First-principles data

Q: What does LAK ΔSCF on r2SCAN geometries give for the metal atom (of those within 4 Å) whose 1s level changes most at interstitial H (charge +1) in a-InGaZnO (In:Ga:Zn = 3:1:1) (remark: not checked against measurements; a learned potential made the glass; without the cell's charged background, about 0.2 eV higher per unit of positive charge; some sites include a lasting rearrangement of the glass)?
A: The Zn 2p binding energy minus its mean value in the defect-free film (averaged over 6 Zn sites) is 0.32 eV, the minimum Zn 2p core-level binding-energy shift over 6 Zn sites (relative to the Zn mean in the defect-free film) is 0.22 eV and the shift in Zn 2p core-electron binding energy (ΔCEBE) from the Zn average of the film without defects, maximum of 6 zinc sites is 0.45 eV.

Task: estimate the PBEsol ΔSCF on r2SCAN+rVV10 geometries result for a C atom (bonded to H and 2 C; C-C 1.40 to 1.46 Å) of intact adsorbed Pt(MeCp)Me3 on bare cubic TaN(100), distorted (coverage 0.65 per nm²) (remark: its lab check passed, but had no case like this; the thin slab distorts; the surface is metastable, as it has a lower form; partly dissociated, with a bond stretched by over 18%; the slab is probably too thin, so it may be 0.4 eV off).
Answer: C 1s core-level binding energy (CLBE, Fermi-level reference, aligned to one measured peak) 284.60 eV

Q: What does ωB97M-V/SMD//B3LYP-D4 give for SiF3-OSiH3 + NH2OH(aq) (Si–O cleavage, attack via the etchant's O, SiO2 cluster model) (3 further explicit waters, etchant at 1 mol/L, associative path) (remark: this method missed its lab check)?
A: The gas-phase ΔE_el part of the activation Gibbs energy at 25 °C is 63.6 kJ mol⁻¹, the ΔΔG‡_solv (continuum model, 25 °C) is -41.5 kJ mol⁻¹, the vibrational zero-point term in the activation Gibbs energy at T = 25 °C is 3.2 kJ mol⁻¹, the thermal enthalpy term ΔH‡_therm of the Gibbs energy of activation at 25 °C is -8.3 kJ mol⁻¹ and the -TΔS term in the Gibbs free energy barrier at 25 °C is 20.0 kJ mol⁻¹.

Q: What does HSE06 give for near-interface V_P, fully strained (pseudomorphic) In0.5Ga0.5P on GaAs(001) (0.7 Å into the In0.5Ga0.5P from interface 1, at a site bonded to 3 Ga + 1 In) (remark: one site in one model; one charge is only metastable; not converged with the cell's size; this method missed its lab check)?
A: The vertical charge transition level above the GaAs VBM (charge -1 → -2) is 1.72 eV, the Franck-Condon relaxation energy in charge state -2 after the vertical transition from -1 is 0.43 eV, the vertical charge transition level above the GaAs VBM (charge -2 → -1) is 0.88 eV, the Franck-Condon relaxation energy in charge state -1 after the vertical transition from -2 is 0.41 eV and the offset ΔQ of the potential energy minima in the configuration coordinate diagram, -1/-2 is 5.5 amu^½ Å.

Q: What does PBEsol on HSE06 geometries give for the (C_Si + Cl_C) complex in 4H-SiC [No. 186] (4H polytype, charge +2, spin 1/2, on the hexagonal site of Si and the quasi-cubic site of C, about Cs symmetry, nucleus: Si with 4 C at 1.88 to 1.94 Å, 3.06 Å from the atom with the most spin, mean of 2 alike)?
A: The net unpaired spin inside the atomic Voronoi polyhedron is 0.021 electrons.

Q: What does r2SCAN molecular dynamics give for the recoil ejection of HfS from the surface of monoclinic HfO2(-111), initially bare, with O replaced by S at 5.3 per nm² (kick along the outward normal to the group HfS as a whole with ligands that it shared with its neighbours, which has 3 Hf-O, 2 Hf-S and 1 S-Hf bonds to the surface and whose Hf lies 1.44 Å below the highest atom, 1.31 nm² cell at 0 K) (remark: not checked against measurements; may be off, as the trajectory didn't conserve energy well; it passes close to another atom; the threshold for a recoil of one of its atoms alone could be quite different)?
A: The ejection threshold energy, Hf leaving as HfS2 is 18.8 eV.

Task: estimate the HSE06 result for H_i near the Al2O3/GaAs(001) interface with As termination (7.3 Å into the GaAs from interface 2, the lower As-terminated (001) face of GaAs against Al2O3, bonded to 1 As + 1 Ga at charge +1, bonded to 1 Ga at charge -1) (remark: one site in one model; shallow levels aren't counted; its depth differs with its charge).
Answer: stable charge state at the VBM of GaAs 1 e and charge state with the lowest formation energy for E_F at the CBM of GaAs -1 e

Q: What does r2SCAN molecular dynamics give for the recoil ejection of Cu from the surface of initially bare Cu(111), then modified (added O: 6.1 per nm²) (kick along the outward normal to the Cu atom, which has 9 Cu-Cu and 1 Cu-O bonds to the surface and lies 1.13 Å below the highest atom, 0.66 nm² cell at 0 K, one trajectory after a recoil of 7.139 eV)?
A: The potential energy change at 12.89 fs is 0.55 eV, the potential energy change at 23.27 fs is 0.73 eV, the potential energy change at 36.31 fs is 1.72 eV, the potential energy change at 47.91 fs is 2.54 eV, the potential energy change at 63.17 fs is 3.26 eV and the potential energy change at 80.34 fs is 3.79 eV.

Task: estimate the TASK result for a Ga vacancy near the interface of SiO2 on GaN(1-100) (4.3 Å into the GaN from interface 2, at a site bonded to 4 N) (remark: one site in one model; the defect moves or rebonds away from this site; not converged with the cell's size; the same calculation in HSE06 missed its lab check).
Answer: E_t − E_v (+3/0), GaN 0.44 eV

Q: What does PBEsol give for fcc Au symmetric tilt Σ5 (310)/[001] GB with C solute (one solute atom per 0.54 nm²) (remark: only its sign in r2SCAN was checked against measurements; may depend strongly on the coverage)?
A: The solute-induced change in the work of separation per solute atom in the Rice-Wang model, lowest-energy site on either fracture surface (negative = embrittling) is -0.51 eV.

Q: What does r2SCAN give for the (Mg_Al + H_i) complex in AlN (net spin 1 μB at charge -1 and 0 μB at charge -2) (remark: one charge is never the lowest (negative U); the pair isn't bound at some charges; this method missed its lab check)?
A: The (-/2-) thermodynamic transition level above the valence band edge is 2.37 eV and the (-/2-) thermodynamic transition level below the conduction band edge is 2.53 eV.

Task: estimate the dielectric-dependent range-separated hybrid r2SCAN result for the Mo monovacancy in 4% biaxially tensile-strained freestanding single-layer 2H-MoS2 (remark: a charge is only barely stable; such values missed their lab check).
Answer: (+/0) thermodynamic transition level above the valence band edge 0.10 eV, (+/0) thermodynamic transition level below the conduction band edge 1.66 eV and CTL (+1/0) w.r.t. vacuum -6.26 eV